Calculated properties

Calculations on a surface O atom (bonded to Si, and to Hf of the adsorbate; 0.1 Å above the adsorbate-free surface's top heavy atom) beside reacted Hf(NMe2)4 (turned into C8H25HfN4 (with H from the slab, on O)) on 4H-SiC(0001):OH (all top Si atoms singly terminated) (coverage 1.02 per nm²) with r2SCAN+rVV10 (remark: an idealized termination; other products may be lower) yield a bond length O-Si of 1.63 Å and a bond length O-Hf (to the adsorbate) of 2.15 Å. Calculations on TiN in Fm-3m (in tension along [111], other stresses relaxed) with r2SCAN meta-GGA yield a volume change (at 1% tensile strain) of 0.5 %, a volume change (at 2.5% tensile strain) of 1.3 %, a volume change (at 5% tensile strain) of 2.7 %, a volume change (at 7.5% tensile strain) of 4.1 %, a volume change (at 10% tensile strain) of 5.7 % and a volume change (at 12.5% tensile strain) of 7.3 %. With one-shot HSE06 on r2SCAN+rVV10 orbitals and geometries, we obtain for a free-standing (101) slab of polar orthorhombic (Pca21) Hf0.5Zr0.5O2 with 8 cation layers (polar axis c, Hf and Zr in alternate planes, 1×2 cell, with 1 × (OH⁻ added on the positive face and H⁺ added on the negative face) per 74 Å² cell) (remark: not checked against measurements; sensitive to the arrangement of H) a change in ionisation energy from the bare film (from the bulk band edge, mean of both faces) of -0.13 eV. Calculations on the aqueous cleavage of the Ge-Ge bond of Ge(OGeH3)3-GeH3 (a cluster model of germanium under its native oxide) by OH⁻ (3 further explicit waters, etchant at 1 mol/L, associative path) with ωB97M-V/SMD//B3LYP-D4 (remark: this method missed its lab check) yield an electronic energy of the reactant complex relative to the separated reactants of -42.9 kJ/mol, an electronic energy of the first transition state relative to the separated reactants (Ge-O forms) of -26.8 kJ/mol, an electronic energy of the first intermediate relative to the separated reactants (adduct) of -68.5 kJ/mol, an electronic energy of the second transition state relative to the separated reactants (Ge-Ge breaks) of -2.8 kJ/mol, an electronic energy of the second intermediate relative to the separated reactants (with the bond broken and a new group on the center) of -14.6 kJ/mol and an electronic energy of the third transition state relative to the separated reactants (H transfer) of 14.7 kJ/mol. With r2SCAN+rVV10, we obtain for the band of the antisymmetric C-H stretch of CH3 bonded to N (the higher in wavenumber of 2 such; 6 modes per cell) at the reacting site after the step O-H* + SiMe2(NMe2)2 → O-SiMe(NMe2)2* + CH4 on OH-terminated α-cristobalite SiO2(101) with 4.9 single Si-OH groups per nm² (1.6 nm² cell) (remark: not checked against measurements; the product may have lower forms) an infrared intensity (per cell, field normal to the surface) of 31 km/mol. With r2SCAN meta-GGA, we obtain for an O atom (bonded to 3 In and 1 Ga; 3.70 Å from the defect) at interstitial H (charge -1; as H on metal; nearest metals In at 1.9 Å, In at 1.9 Å, In at 2.5 Å, In at 2.8 Å and Zn at 3.3 Å) in amorphous In-Ga-Zn-O (In:Ga:Zn = 5:1:3) (remark: such values missed their lab check; a learned potential made the glass; usually not the lowest form at this charge) a quadrupole coupling C_Q of ¹⁷O of 2.76 MHz and a field-gradient asymmetry η of 0.32. With CCSD(T)//ωB97X-D3(BJ), we obtain for the gas-phase ion-pair formation e⁻ + TMDSO → CH3SiH(O)CH3⁻ + SiHMe2⁺ + e⁻ (parent molecule: 1,1,3,3-tetramethyldisiloxane) (remark: not checked against measurements) a thermochemical threshold energy at 0 K of 9.48 eV. With optB88-vdW//rev-vdW-DF2, we obtain for cyclo[CH2CH2CHCHCH] adsorbed on Si-terminated C49-TiSi2(021) (axes a < c < b) (remark: the same calculation in rev-vdW-DF2 missed its lab check) a formation energy (against CH4(g) and H2(g)) of 4.30 eV. With r2SCAN + T-matrix and Boltzmann transport, we obtain for the point defect Cr_Ga in zinc blende gallium arsenide (charge -1, 4 unpaired electrons, no free-carrier scattering, 1e20 defects/cm³, 300 K, relaxation-time approximation) (remark: this method missed its lab check on dopants that give free carriers; the defect's scattering is probably a little low; leaves out scattering by the defect's spin or reorientation; rough, as its electronic state depends on the k-points; sensitive to a small gap between the defect's levels) a phonon frequency (below which 50% of the heat is carried) of 2.7 THz and a phonon mean free path (below which 50% of the heat is carried) of 49 nm. With ωB97M(2)//PBE0-D3(BJ), we obtain for the gas-phase reaction Zr(NHEt)(NMe2)3 → Zr(NH2)(NMe2)3 + C2H4 (remark: not checked against measurements) a reaction enthalpy at 298 K of 68.6 kJ/mol. Calculations on the dissociation of adsorbed CH3C(C)CH2 into adsorbed CH3C(C)CH and H on Mo(110) with optB88-vdW//rev-vdW-DF2 (remark: the same calculation in rev-vdW-DF2 missed its lab check) yield an activation barrier from the adsorbed reactant of 0.48 eV. With harmonic transition-state theory on RPBE//rev-vdW-DF2, we obtain for the reaction CH3NH2* → CH2NH2* + H* on Si-terminated ZrSi2(021) (axes c < a < b) a log10 of the forward rate constant in s⁻¹ (200 °C) of -1.1, a log10 of the forward rate constant in s⁻¹ (300 °C) of 1.2, a log10 of the forward rate constant in s⁻¹ (400 °C) of 2.8, a log10 of the backward rate constant in s⁻¹ (300 °C, per site at unit coverages) of -3.1 and a log10 of the reaction probability per collision from the gas (300 °C) of -12.3. Calculations on a vacant O site near the interface of the HfO2/SiO2 stack on the (001) face of Si (2.6 Å into the amorphous SiO2 from interface 1, the upper (001) face of Si against SiO2, total charge 0, reaction: among the atoms of Si-Si + HF, a step that breaks F-H and forms Hf-O, O-Hf, Si-H and Si-F) with r2SCAN+rVV10 (remark: one path at one site in one model; the reactants have a lower arrangement; not checked against measurements) yield an energy of the initial state relative to the neutral site alone and HF in the gas of 0.04 eV. With LAK on r2SCAN geometries, we obtain for an O atom (bonded to 3 In and 1 Zn; 3.53 Å from the defect) at an O vacancy holding two H (charge 0; as two H on metals; the missing O was bonded to 4 In; nearest metals In at 2.1 Å, In at 2.3 Å, In at 2.3 Å, In at 2.5 Å and Zn at 3.5 Å) in amorphous InGaZnO4 of low density (5.53 g/cm³) (remark: such values missed their lab check; a learned potential made the glass; the structure isn't a minimum in HSE06) a quadrupole coupling C_Q of ¹⁷O of 2.46 MHz. With r2SCAN+rVV10//rev-vdW-DF2, we obtain for CH3NH2 adsorbed on Si-terminated IrSi(011) (axes b < a < c) (remark: the same calculation in rev-vdW-DF2 missed its lab check) an adsorption energy (negative if bound) of -1.82 eV and a formation energy (against CH4(g), NH3(g) and H2(g)) of -0.67 eV. Calculations on the recoil ejection of O from the surface of bare amorphous HfO2 (kick along the outward normal to the O atom, which has 2 O-Hf bonds to the surface and is outermost, 1.19 nm² cell at 0 K) with PBEsol on r2SCAN geometries (remark: not checked against measurements; a learned potential made the glass) yield a frozen-atom removal energy (to take neutral O far away with every atom frozen) of 9.90 eV. With B2GP-PLYP-D3(BJ)//ωB97X-D3(BJ), we obtain for gaseous Ti(OtBu)3 (name: tris(tert-butoxo)titanium) (remark: not checked against measurements) a vertical ionization energy of 6.24 eV, an adiabatic ionization energy of 5.97 eV, a vertical electron affinity of 0.00 eV, an adiabatic electron affinity of 0.05 eV and an anion vertical detachment energy of 0.18 eV. Calculations on the reaction TiCl3* → TiCl2* + Cl* (further dissociation; following TiCl4 → TiCl3* + Cl*; the grafted Ti is bonded to three Ru of the surface) on bare Ru(0001) (1.01 nm² cell) with RPBE//r2SCAN+rVV10 (remark: not checked against measurements) yield a reaction energy of -0.10 eV and a reaction energy (to the product, at the best site found) of -0.21 eV. With rev-vdW-DF2, we obtain for the sublimation of crystalline WOCl4 as intact molecules (chain structure, space group I4, 1 formula unit per primitive cell) (remark: this method missed its lab check on differences between like compounds) a change in zero-point energy on sublimation of -3.0 kJ/mol. With optB88-vdW//r2SCAN+rVV10, we obtain for the reaction N-H* + Hf(MeCp)2Me(OMe) → N-Hf(MeCp)2(OMe)* + CH4 (Hf(MeCp)2Me(OMe) = methoxo(methyl)bis(methylcyclopentadienyl)hafnium) at a full inhibitor layer of acetic acid (bound by AcOH + NH2* → C2H3O2* + NH3; 4.3 per nm²) on amorphous Si3N4 surface with 4.3 NH2 nm⁻² and 4.3 NH nm⁻² (1.16 nm² cell) (remark: not checked against measurements; a spectator ligand has slipped on or left its metal; its edge-sharing tetrahedra may be unusually reactive; one patch of a glass that a learned potential made; the slab has a lower form) a transition-state energy (relative to the separated reactants) of 1.50 eV, an activation barrier (from the adsorbed state) of 2.61 eV, a shift of the transition-state energy by the inhibitor (inhibited less uninhibited surface, each at its best site) of 1.65 eV, a reaction energy (from the separated reactants to the adsorbed products) of 0.26 eV and a reaction energy (from the separated reactants to the separated products) of -0.59 eV. With r2SCAN + Boltzmann transport with a constant mean free path, we obtain for scandium nickel boride (ScNiB4) in Pbam (r2SCAN structure, axes c < a < b) (remark: not checked against measurements) a transverse orbital magnetoresistance Δρ/ρ (averaged over three axes, with field times mean free path at 100 T nm) of 2.6 %, a transverse orbital magnetoresistance Δρ/ρ (averaged over three axes, with field times mean free path at 1000 T nm) of 63 %, a longitudinal orbital magnetoresistance Δρ/ρ (averaged over three axes, with field times mean free path at 100 T nm) of 1.5 % and a longitudinal orbital magnetoresistance Δρ/ρ (averaged over three axes, with field times mean free path at 1000 T nm) of 25 %. With r2SCAN meta-GGA, we obtain for LiRhSn4 in I4/mcm (r2SCAN structure) a product ρλ of resistivity and mean free path (constant mean free path, along a) of 56.0 ×10⁻¹⁶ Ω m², a product ρλ of resistivity and mean free path (constant mean free path, along c) of 18.5 ×10⁻¹⁶ Ω m² and a product ρλ of resistivity and mean free path (constant mean free path, from the conductivity's mean over directions) of 33.4 ×10⁻¹⁶ Ω m². Calculations on an O atom (bonded to 1 In and 3 Ga; 2.50 Å from the defect) at an O vacancy holding one H (charge -1; as H on metal; the missing O was bonded to 1 In and 2 Ga; nearest metals Ga at 1.9 Å, Ga at 2.0 Å, In at 2.2 Å, In at 3.1 Å and Ga at 3.2 Å) in amorphous ternary oxide containing indium and gallium in a mole ratio of 1 to 1 with LAK on r2SCAN geometries (remark: such values missed their lab check; a learned potential made the glass; it may ionize in a larger cell; metals trap two of the electrons, and in HSE06 such forms are almost never as stable as charge +1) yield a quadrupole coupling C_Q of ¹⁷O of 3.37 MHz. Calculations on the (10-11) surface of Ti5Si3 in P63/mcm (outer planes as cut: TiSi/Ti/Si/Ti2 at depths of 0.0/0.3/0.4/1.0 Å) with optB88-vdW//rev-vdW-DF2 (remark: not checked against measurements) yield a surface energy (at mid-range chemical potentials) of 2.4 J/m2. Calculations on AlMeCl2 adsorbed on Si0.5Ge0.5(100)-(2×1), with one H on each dimer atom (coverage 0.82 per nm², intact) with r2SCAN+rVV10 (remark: not checked against measurements; one random arrangement of the alloy; counts from the monomer, though the vapour can be largely dimers) yield an adsorption energy (negative if bound) of -0.75 eV. With r2SCAN+rVV10//rev-vdW-DF2, we obtain for the reaction AlBrCl3* → AlCl3* + Br* on Al/Sc-terminated Al3Sc(111) (remark: the same calculation in rev-vdW-DF2 missed its lab check) an activation barrier from the adsorbed reactant of 0.21 eV. With r2SCAN meta-GGA, we obtain for ZnO (space group P63mc) doped with 2.6×10²¹ cm⁻³ Al (6.25% of the Zn sublattice) (periodic array of neutral dopants, at the undoped r2SCAN lattice, no spin-orbit coupling) (remark: the same calculation in HSE06 missed its lab check) a calculated change in the band gap on doping (between the host-like band edges) of -0.078 eV. With scalar-relativistic MP2, we obtain for an isolated pair of neutral Rb and Au atoms (lowest electronic state found, relative to the separate atoms) (remark: not checked against measurements) an interaction energy (1.1 Å apart) of 155.2 eV, an interaction energy (1.2 Å apart) of 99.43 eV, an interaction energy (1.3 Å apart) of 64.30 eV, an interaction energy (1.4 Å apart) of 41.70 eV, an interaction energy (1.5 Å apart) of 26.96 eV and an interaction energy (1.6 Å apart) of 17.26 eV. Calculations on perovskite-phase CaTiO3 with Hf occupying 2 of the Ti sites in 8 formula units (one quasi-random cell, stress-free, space group P21) with r2SCAN+rVV10 (remark: not checked against measurements) yield an effective coordination number of Hf of 6, a largest displacement of Hf from its ideal site of 0.01 Å, a mean bond length of Ti of 1.956 Å, a shortest bond of Ti of 1.868 Å, an effective coordination number of Ti of 5.8 and a largest displacement of Ti from its ideal site of 0.09 Å. Calculations on the Ag–Hf pair (neutral atoms, isolated) (lowest electronic state found, classical scattering by the repulsive part of the potential, by centre-of-mass energy) with scalar-relativistic PBE0 (remark: not checked against measurements) yield a momentum-transfer cross section (at 100 eV) of 5.03 Å², a momentum-transfer cross section (at 300 eV) of 3.31 Å², a momentum-transfer cross section (at 1000 eV) of 1.95 Å² and a momentum-transfer cross section (at 3000 eV) of 1.11 Å². With CCSD(T)//ωB97X-D3(BJ), we obtain for dissociative electron attachment to gas-phase AlFBr2 yielding AlBr2⁻ + F (remark: not checked against measurements) a thermochemical threshold energy at 0 K of 4.10 eV. Calculations on the cyclic fragment cyclo[CH(SiI2)CHCHCHCH] on the Si-terminated PtSi(011) slab (cell axes b < a < c) with RPBE//rev-vdW-DF2 (remark: the same calculation in rev-vdW-DF2 missed its lab check) yield a formation energy (against HI(g), SiH4(g), CH4(g) and H2(g)) of 4.62 eV.